Calculated properties

Compound & Space group & Case & Functional & Remark & Result \\
\hline
a-InGaZnO (In:Ga:Zn = 3:1:1) & - & Zn atom (bonded to 4 O; 2.38 Å from the defect) at interstitial H (charge +1; as a hydroxyl; nearest metals Zn at 2.4 Å, Zn at 2.4 Å, In at 2.6 Å, Zn at 2.8 Å and Zn at 2.9 Å) & r²SCAN & not checked against measurements; a learned potential made the glass; without the cell's charged background, about 0.2 eV higher per unit of positive charge; with the core hole its sign may differ & initial-state zinc 1s core-electron binding energy minus its mean value in the film without defects 0.34 eV; Zn 1s binding energy shift in the initial-state approximation, relative to the same atom without the defect 0.24 eV \\
the reaction MoCl2* → MoCl* + Cl* on Mo(110) precovered with 7.1 N per nm² & - & 1.12 nm² cell & harmonic transition-state theory on rev-vdW-DF2 & this method missed its lab check on clean surfaces' barriers; the layer rearranges into a higher form than its reference, and a lower one may exist; the saddle has no imaginary mode on a rigid slab & log10 of the forward rate constant in s⁻¹ at 200 °C 12.4; log10 of the forward rate constant in s⁻¹ at 300 °C 12.4; log10 of the forward rate constant in s⁻¹ at 400 °C 12.4; 300 °C reverse rate constant per site at unit coverages, log10(k/s⁻¹) 10.5 \\
gas-phase dissociative electron attachment e⁻ + Ni(CO)3(NMe3) → Ni(CO)2(NMe3)⁻ + CO & - & - & ωB97M-V//ωB97X-D3(BJ) & not checked against measurements; the double hybrid and the other functionals disagree & 0 K thermochemical limit for the reaction 1.16 eV \\
Si3N4 & P63/m & β-Si3N4-type structure, in uniaxial strain normal to (0001), lateral lattice held & PBEsol & not checked against measurements & σ$_{ideal}$ (uniaxial strain, first true-stress peak) 58.8 GPa; engineering strain at the peak of the tensile stress–strain curve 27 % \\
wurtzite-structure AlN with an overall cation-site B fraction of 8.33% and the dopants filling adjacent cation layers along c in turn & - & fully relaxed Al$_{44}$B$_4$N$_{48}$ supercell & PBEsol & the same calculation in r2SCAN+rVV10 missed its lab check & optical dielectric constant normal to the c-axis 4.64; electronic contribution-only relative permittivity ε$_∞$,33, 3 ∥ c 4.83 \\
amorphous AlF3 & - & reaction Al* + 3 F* + H2(g) → Al vacancy + AlHF2(g) + HF(g) at a top Al atom (originally bonded to 5 F), 1.39 nm² cell & RPBE//r2SCAN+rVV10 & r2SCAN+rVV10 missed its lab check on which materials etch; one site of one small amorphous model & overall reaction energy, normalized per atom removed 3.86 eV \\
PF$_3$* adlayer on β-Mo$_2$N(001) (Mo/N termination) & - & lateral cell area: 1.08 nm² & optB88-vdW//rev-vdW-DF2 & not checked against measurements; at best metastable in rev-vdW-DF2 & mean adsorption energy (per adsorbate, negative for favorable adsorption) at a surface density of 0.9 nm⁻² -1.46 eV; mean adsorption energy (per adsorbate, negative for favorable adsorption) at a surface density of 3.7 nm⁻² -1.47 eV; mean adsorption energy (per adsorbate, negative for favorable adsorption) at a surface density of 4.6 nm⁻² -1.43 eV \\
cubic NbC & Fm$\bar{3}$m, no. 225 & decohesion between adjacent (111) planes, split across an interplanar gap of 1.29 Å, exposing carbon on one face and niobium on the opposite face & r²SCAN & - & number of broken bonds per unit area 34.5 per nm²; longitudinal modulus along the plane normal 552 GPa \\
the reaction IrCl(CO)* → IrCl* + CO* on Al/Ir-terminated IrAl(110) & - & - & optB88-vdW//rev-vdW-DF2 & the same calculation in rev-vdW-DF2 missed its lab check & energy barrier for the surface reaction from the adsorbed initial state 1.03 eV \\
ferroelectric LiNbO3 & R3c & interstitial Ti & HSE06 & the guest may have taken a host atom's site; this charge state isn't settled & shortest Ti–O separation, defect charge +4 1.89 angstrom; shortest Ti–O separation, defect charge +3 1.95 angstrom \\
noncentrosymmetric orthorhombic Pca2₁ polymorph of ZrO$_2$ & - & (001) film, +1% biaxial strain, single domain, axis 1 = long axis, axis 3 ∥ P (fluorite reference) & r²SCAN & not checked against measurements & stiffness matrix element C44 84 GPa; stiffness matrix element C55 75 GPa; stiffness matrix element C66 109 GPa \\
monoclinic HfO$_2$ & P2$_1$/c, no. 14 & substitutional Rh impurity at the Hf site, net spin moment: 1 μB for charge -2, 0 μB for charge -3, metastable defect configuration for charge -2 & HISS & the host also self-traps holes; such values missed their lab check & vertical PL energy, valence band hole captured by the defect at q = -3 4.00 eV; vertical photoionisation energy for hole release from charge state -2 6.00 eV \\
gas-phase reaction V(NMe2)4 + H2O → V(NMe2)3(OH) + HNMe2 & - & - & ωB97M(2)//PBE0-D3(BJ) & not checked against measurements; the barrier from the reactants' complex may be much higher & enthalpy of activation at 298 K (one step, relative to separated reactants) 10.9 kJ/mol \\
amorphous InGaZnO$_4$ quenched at 3 K/ps & - & In atom (neighbours O at 2.06, 2.18, 2.20, 2.27 and 2.29 Å; nearest metal Zn at 2.92 Å; 2.08 Å from the defect) at an O vacancy (charge +1; the missing O was bonded to 2 In and 1 Ga; nearest metals In at 2.0 Å, Ga at 2.0 Å, In at 2.1 Å, Ga at 3.3 Å and Zn at 3.5 Å) & r²SCAN & not checked against measurements; a learned potential made the glass; it may ionize in a larger cell; this method's Ga and In couplings were 30 to 70% too small in two measured radicals; the isotropic part lacks core polarization; this form is never the stable one in HSE06 & A$_{iso}$(¹¹⁵In) 854 MHz; ¹¹⁵In A-tensor principal value (smallest by absolute value) 822 MHz; A$_{mid}$(¹¹⁵In) (hyperfine principal value of intermediate magnitude) 826 MHz; principal hyperfine parameter A$_{ii}$ of ¹¹⁵In (largest in magnitude) 913 MHz \\
free pair of neutral argon and vanadium atoms & - & spin treatment: unrestricted, state: lowest found & scalar-relativistic r2SCAN & - & S² expectation value at an internuclear distance of 1.8 Å 8.75; S² expectation value at an internuclear distance of 2 Å 8.75; S² expectation value at an internuclear distance of 2.2 Å 8.75; S² expectation value at an internuclear distance of 2.4 Å 8.75; S² expectation value at an internuclear distance of 2.6 Å 8.75; S² expectation value at an internuclear distance of 2.8 Å 8.75 \\
reaction Ru(Cp)* → Ru* + (Cp)* on Ru(10-15) & - & - & harmonic transition-state theory on r2SCAN+rVV10//rev-vdW-DF2 & the same calculation in rev-vdW-DF2 missed its lab check on barriers & log10 of the forward rate constant in s⁻¹ at 200 °C 1.7; log10 of the forward rate constant in s⁻¹ at 300 °C 3.7; log10 of the forward rate constant in s⁻¹ at 400 °C 5.1; 300 °C reverse rate constant per site at unit coverages, log10(k/s⁻¹) 6.3 \\
O* on Ir(211) with 3.7 pre-adsorbed O* per nm² & - & lateral cell area: 1.09 nm² & RPBE//rev-vdW-DF2 & the same calculation in rev-vdW-DF2 missed its lab check on clean surfaces & reaction energy of formation from gaseous H$_2$O and gaseous H$_2$ 1.23 eV; adsorption energy relative to that on the clean surface (positive = destabilized) 1.16 eV \\
Zn/Zr co-substituted wurtzite GaN with cation-site fractions of 4.17% Zn and 4.17% Zr & - & zero stress, single Ga$_{44}$Zn$_2$Zr$_2$N$_{48}$ SQS, homogeneous polarization switching via the nonpolar h-BN-like phase & LDA & the same calculation in r2SCAN+rVV10 missed its lab check; real films switch at far lower fields & theoretical intrinsic coercivity from the steepest slope of the polarization-reversal path, forward 35.9 MV/cm; theoretical intrinsic coercivity from the steepest slope of the polarization-reversal path, backward 35.2 MV/cm \\
gas-phase dissociative electron attachment e⁻ + GaMe2(OH2) → GaMe(OH2)⁻ (as loosely held pieces) + CH3 & - & - & CCSD(T)//ωB97X-D3(BJ) & not checked against measurements & 0 K thermochemical limit for the reaction 1.41 eV \\
the aqueous cleavage of the Si-O bond of Si(OH)2F-OSi(OH)3 (a cluster model of SiO2) by H2F3⁻ & - & 3 further explicit waters, etchant at 1 mol/L, associative path & LC-ωPBE-D3(BJ)/SMD//B3LYP-D4 & this method missed its lab check; the change with temperature is unreliable & lg(k/s⁻¹) per bond from Eyring theory at 80 °C and c(etchant) = 1 mol/L 6.0 \\
cubic RuSi & Pm$\bar{3}$m, no. 221 & freestanding 0.41-nm-thick (110)-oriented thin film, at 300 K, for charge transport in the [1$\bar{1}$0] direction in a slab of 2 atomic planes & PBEsol + non-self-consistent spin-orbit coupling on rescaled r2SCAN geometries & not checked against measurements & G$_{ball}$/W (ΔE$_F$ = -0.2 eV) 5.89 G₀/nm; G$_{ball}$/W (ΔE$_F$ = -0.1 eV) 5.25 G₀/nm; G$_{ball}$/W (ΔE$_F$ = +0.1 eV) 4.76 G₀/nm; G$_{ball}$/W (ΔE$_F$ = +0.2 eV) 5.20 G₀/nm \\
CH$_3$NH$_2$* → CH$_3$NH* + H* step on the Ni-terminated δ-Ni$_2$Si(100) slab (axes b < a < c) & - & - & harmonic transition-state theory on optB88-vdW//rev-vdW-DF2 & the same calculation in rev-vdW-DF2 missed its lab check on barriers & log10 of the forward rate constant in s⁻¹ at 200 °C -1.2; log10 of the forward rate constant in s⁻¹ at 300 °C 1.2; log10 of the forward rate constant in s⁻¹ at 400 °C 2.8; 300 °C reverse rate constant per site at unit coverages, log10(k/s⁻¹) 2.6; log10 γ at 300 °C, γ = reaction probability per gas-surface collision -3.3 \\
reaction Ta(SiCl$_3$)Cl$_4$(g) → TaCl$_4$(g) + SiCl$_3$(g) & - & - & r2SCAN-D4//ωB97X-D3(BJ) & not checked against measurements & bond dissociation energy D_0 1.86 eV \\
diamond-cubic Ge & - & substitutional Se, at the experimental lattice parameters, charge state 0 & r²SCAN & - & ⟨q$_{Bader}$⟩ over 4 Ge atoms at 2.6 Å from the defect centre 0.11 e; ⟨q$_{Bader}$⟩ over 11 Ge atoms at 4.0 Å from the defect centre 0.00 e; atoms-in-molecules (AIM) charge of one germanium atom 4.7 Å from the defect's center 0.01 e \\
gas-phase dissociation SnCl4(OMe2)⁺ (in loosely held pieces) → SnCl3(OMe2)⁺ + Cl & - & - & ωB97M-V//ωB97X-D3(BJ) & not checked against measurements & energy of dissociation at 0 K 0.58 eV \\
organosilicate glass (SiCOH) with two methyl groups to three Si (modelled as Si27C18O45H54) & - & reaction Si-O + CH3OH → Si-OCH3 + H-O of one molecule with one Si-O bond, at one 1.62 Å bond picked as typical, with the attacked Si bonded to 4 O, and the leaving O to 2 Si at an angle of 145° to the bond & rev-vdW-DF2 on r2SCAN+rVV10 geometries & not checked against measurements; the glass is a bond-switching model & pre-reactive complex energy relative to the separated reactants (free molecule and empty glass) -0.48 eV \\
a-InGaZnO (In:Ga:Zn = 1:1:2) & - & Zn atom (bonded to 4 O at 1.90 to 2.05 Å), defect-free, melt-quenched sample 3 & LAK on r2SCAN geometries & such values missed their lab check; a learned potential made the glass & ⁶⁷Zn quadrupolar coupling constant C_Q -18.8 MHz \\
gaseous MoCl2(PMe3)2 & - & name: dichlorobis(trimethylphosphine)molybdenum & PBE0-D3(BJ)//ωB97X-D3(BJ) & the singlet is spin-contaminated, so the true gap may differ much; a ground state's spin is unsure & quintet-to-singlet electronic energy change 0.31 eV \\
rutile SnO$_2$ & P4$_2$/mnm, no. 136 & substitutional Y impurity at the Sn site, lowest formation energy configuration for each q & HSE06 & not checked against measurements & acceptor level (0/1-) above E$_v$ 0.54 eV; pressure coefficient of the (0/-1) charge transition level with respect to the valence band edge -4 meV/GPa; pressure dependence of the (0/-1) level depth below E$_C$, d(E$_C$ − E$_T$)/dP 59 meV/GPa \\
CuAu-I ordered In$_{0.5}$Ga$_{0.5}$As & - & antisite As on the In sublattice, N↑ − N↓ equivalent to 0 μB at q = +2 and 1 μB at q = +1 & HISS & this method missed its lab check & double donor level (2+/1+) above E$_v$ 0.57 eV; double donor level (2+/1+) below E$_c$ 0.38 eV \\
Si(100)-(2×1) with H-Si-Si-H surface dimers (one H per dimer atom) & - & reaction Si-H* + EtOH → Si-OEt* + H2 (EtOH = ethanol), 1.18 nm² periodic slab, gas held at 10 Pa & transition-state theory on rev-vdW-DF2//r2SCAN+rVV10 & this method missed its lab check on sticking probabilities; with estimated vibrations & log10(r$_{net}$ / s⁻¹) per site at 150 °C, competing reactions neglected -11.4; log10(r$_{net}$ / s⁻¹) per site at 250 °C, competing reactions neglected -9.1; log10(r$_{net}$ / s⁻¹) per site at 350 °C, competing reactions neglected -7.6; log10(r$_{net}$ / s⁻¹) per site at 450 °C, competing reactions neglected -6.4 \\
ZnO:Si (P6₃mc) with [Si] = 5.9×10²⁰ cm⁻³ (1.39% of Zn sites) & - & without spin-orbit coupling, periodic arrangement of neutral dopant atoms, undoped bulk r2SCAN cell dimensions & r²SCAN & not checked against measurements & ε$_F$ − ε$_c$ 1.216 eV \\